Formula  Symmetry  Theory  V/N [Å3/atom]
Pb2Y4N3  R-3m  r2SCAN meta-GGA  19.4